First-principles data

Task: estimate the RPBE result for zirconium tantalum vanadium silicide (ZrTaV₂Si₄) (space group Pmmm, No. 47).
Answer: N(E) within ~0.2 eV of EF 0.602 states/eV per atom

Q: What does DFT (r2SCAN) give for palladium nickel germanide (PdNiGe₂) (space group Pmn2₁, No. 31) (+4.5% uniaxial strain along [001])?
A: The N(E) within ~0.2 eV of EF is 0.288 states/eV per atom.

Task: estimate the DFT-PBEsol result for LuCrGe2 (space group Cmcm).
Answer: N(E) within ~0.2 eV of EF 0.729 states/eV per atom, spin polarization around the Fermi energy 9.34 % and maximum local spin moment 1.669 μB

Q: What does DFT-PBEsol give for cadmium zinc selenide (CdZnSe₂) (space group R-3m, No. 166) (remark: doubtful)?
A: The N(E) within ~0.2 eV of EF is 0.243 states/eV per atom.